DFT results

Compound & Case & Theory & Remark & Formation energy referenced to the Ni(allyl)Cp molecule in the gas phase [eV] \\
\hline
Ni(CH2CHCH2)Cp adsorbed on Ni-terminated δ-Ni2Si(100) (axes b < a < c) precovered with 1.9 CH2CHCH2 per nm² & simulation cell of 1.05 nm² in the surface plane & rev-vdW-DF2 & this method missed its lab check on clean surfaces & -2.03 \\